{"compound": "polar o-phase (Pca21) Hf₀.₅Zr₀.₅O₂ (100) film with 6 layers of metal ions and vacuum on both sides", "system": "c as polar axis, alternating Hf and Zr planes, 1×2 cell, no passivation, 1 Ba for Hf with 1 O vacancy per cell of 51 Å², dopants in the top cation layer at the face lower in vacuum level before doping", "method": "r²SCAN+rVV10", "remark": "not checked against measurements", "mean effective co-ordination number of barium": 4.3, "mean distance from Ba to its bonded neighbours [angstrom]": 2.622, "⟨q_Bader⟩ of Ba [e]": 1.61, "minimum distance between Ba and the oxygen vacancy [angstrom]": 1.96, "average change in the vectors between bonded atoms far from any dopant [angstrom]": 0.02}
{"compound": "amorphous In-Ga oxide (In:Ga = 1:5)", "system": "O atom (neighbours Ga at 1.84 Å (which has 4 O), Ga at 1.85 Å (4 O), In at 2.19 Å (6 O)), defect-free, quenched sample 8", "method": "LAK ΔSCF on r²SCAN geometries", "remark": "not checked against measurements; a learned potential made the glass", "O 1s core-level binding energy shift relative to the O average in the defect-free film [eV]": -0.02}
{"compound": "glassy ZrSiO₄", "system": "reaction Zr-O + NH3 → Zr-NH2 + H-O of one molecule with one Zr-O bond, bond with the minimum transition-state energy among those sampled", "method": "r²SCAN on r²SCAN+rVV10 geometries", "remark": "barely checked against measurements; a learned potential made the glass; probably about 0.2 eV too low, to judge by coupled cluster on molecules; the search is unsure in glasses with a metal; the attacked bond doesn't fully break", "activation energy relative to the molecule's lowest-energy state next to the bond [eV]": 0.85}
{"compound": "niobium monocarbide", "space_group": "Fm3̄m", "system": "vacancy-mediated migration of manganese, on the C sublattice, in a pair with one C vacancy", "method": "optB86b-vdW on r²SCAN geometries", "remark": "not checked against measurements; activation energies built on it missed their lab check", "Em (3D) [eV]": 2.01, "maximum saddle-point energy of the dopant-moving jumps, with the lowest dopant–vacancy pair as zero [eV]": 0.92}
{"compound": "Hf₀.₅Zr₀.₅O₂ (polar orthorhombic, No. 29) doped with Sr and Ta on 3.12% and 6.25% of the cation sites respectively", "system": "zero pressure, single Zr₁₅Hf₁₄Ta₂SrO₆₄ SQS realization, uniform (no nucleation or domain walls) switching via Pbcm with through-plane O displacement past the cations", "method": "r²SCAN+rVV10", "remark": "this method missed its lab check; real films switch at far lower fields", "intrinsic coercive field for forward switching, from the steepest slope of the energy path [MV/cm]": 15.9, "intrinsic coercive field from the maximum slope of the switching path, backward [MV/cm]": 16.5}
{"compound": "m-hafnia", "system": "barium–hydrogen complex (Ba_Hf–Hᵢ), total magnetic moment 1 μB for q = -2 and 0 μB for q = -3", "method": "DD-r²SCAN + one-dimensional multiphonon theory with HSE06 coupling", "remark": "one charge is never the lowest (negative U); from an extrapolated curve; such values missed their lab check badly, and real capture can be far faster", "σn (direct multiphonon, 300 K, q = -2) [cm²]": 1.7e-21}
{"compound": "rhodium aluminide", "space_group": "Pm3̄m", "system": "V_Al–I complex, I with 8 Rh and 6 Al neighbors, including Al vacancy formation, chemical potentials from gaseous I2 for I and the pure element for Al", "method": "r²SCAN+rVV10 on rescaled r²SCAN geometries", "remark": "not checked against measurements", "solution energy E_sol excluding zero-point energy [eV]": 6.96, "impurity solution energy after r2SCAN zero-point correction [eV]": 6.98}
{"compound": "boron nitride", "space_group": "F4̄3m", "system": "magnesium–silicon complex (MgB–SiB), charge +1, spin 1/2, about Cs symmetry, nucleus: B with 4 N at 1.53 to 1.56 Å, 1.53 Å from the atom with the most spin, mean of 2 alike", "method": "HSE", "boron-11 quadrupole coupling constant (QCC) [MHz]": 0.44, "nuclear quadrupole coupling asymmetry η": 0.33, "net spin within the atom's Voronoi cell [electrons]": -0.005, "s-projected spin magnetization within the atom's PAW sphere [electrons]": -0.004, "integrated p spin density inside the atomic PAW sphere [electrons]": -0.008}
{"compound": "an adlayer of tmeda on Al-terminated NiAl(100)", "system": "1.49 nm² cell, tmeda: tetramethylethylenediamine", "method": "RPBE//rev-vdW-DF2", "remark": "not checked against measurements; lies above a mixture of thinner and denser layers in rev-vdW-DF2", "average chemisorption or physisorption energy per adsorbate at 2.0 per nm², negative if bound [eV]": 0.37}
{"compound": "a single Ni adatom on Ir(111) under 3% of biaxial compression", "method": "transition-state theory on PBEsol with r²SCAN+rVV10's prefactor", "remark": "not checked against measurements", "Γ_hop per path in the easiest direction at 25 °C [s⁻¹]": 7.1e+08, "Γ_hop per path in the easiest direction at 100 °C [s⁻¹]": 3.7e+09, "Γ_hop per path in the easiest direction at 250 °C [s⁻¹]": 2.5e+10, "Γ_hop per path in the easiest direction at 400 °C [s⁻¹]": 7.1e+10}
{"compound": "reaction Ru(acac)3* + O* → Ru(acac)2* + CH3C(O)2CHC(CH3)O* on Ru(10-15) precovered with 5.9 O per nm²", "system": "1.69 nm² cell, acac: acetylacetonate", "method": "optB88-vdW//rev-vdW-DF2", "remark": "the same calculation in rev-vdW-DF2 missed its lab check on clean surfaces' barriers; the layer rearranges into a higher form than its reference, and a lower one may exist; the search may have missed a lower arrangement of the layer; the barrier may be too low, as DFT didn't follow the whole path; DFT didn't follow the whole path", "E_act vs. separately adsorbed reactants [eV]": 1.90}
{"compound": "Ge–Ge bond scission in Ge(GeH₃)₂(OH)-GeH₃ (Ge cluster model) by aqueous HF₂⁻ in the presence of NH₄⁺", "system": "with 3 extra waters treated explicitly, 1 mol L⁻¹ preassembled etchant, direct pathway involving no adduct", "method": "r²SCAN-D4/SMD//B3LYP-D4", "remark": "this method missed its lab check; the change with temperature is unreliable; ωB97M-V's barriers for Ge and SiGe are far above those from measured etch rates", "log₁₀(k_TST/s⁻¹) per bond (80 °C, [preassociated etchant] = 1 M)": -7.4}
{"compound": "Ge at the coincidence interface of Mo(110) with Ta-terminated WC-type TaN(0001)", "system": "one solute atom per 1.05 nm², matched at 15:14 surface cells, rotated by 0.4°, TaN strained by 1.4% and -0.7%", "method": "r²SCAN", "remark": "this method missed its lab check; an idealized interface, with no sites tried inside the TaN; the host has moments that may be an artifact", "free-surface minus interface segregation energy per solute atom (Rice-Wang, negative = embrittling), with the solute on the Mo fracture surface [eV]": -1.21, "W_sep(segregated) − W_sep(clean), solute on the Mo free surface [J/m²]": -0.18}
{"compound": "Si₂H₆ adsorbed on Ni-terminated δ-Ni₂Si(100) (axes b < a < c) precovered with 2.9 CH₂CHCH₂ per nm²", "system": "1.05 nm² of surface per periodic cell", "method": "rev-vdW-DF2", "remark": "this method missed its lab check on clean surfaces; the layer rearranges into a higher form than its reference, and a lower one may exist; it may split as it lands", "ΔE_ads (negative for stable adsorption) [eV]": -1.80, "change in E_ads with respect to the pristine surface (positive = less strongly bound) [eV]": 1.20}
{"compound": "F-terminated α-cristobalite SiO₂(101) (4.9 F/nm²)", "system": "N atom (bonded to 2 C and Zr; one of 3 alike) of intact adsorbed Zr(NMe2)4, θ = 0.61 nm⁻²", "method": "HSE06 ΔSCF on r²SCAN+rVV10 geometries", "remark": "its lab check passed, but had no case like this; at best metastable, as a reacted form is lower", "N 1s core-level binding energy (CLBE, from the surface's pre-adsorption vacuum level, aligned to one measured peak) [eV]": 403.58}
{"compound": "H-occupied O vacancy in amorphous In-Al oxide with In:Al = 2:1", "system": "Fermi level at the CB minimum, reservoirs ½O₂ and ½H₂", "method": "HSE", "remark": "a learned potential made the glass; not checked against measurements", "SD of E_form over sites (charge state +1) [eV]": 0.18}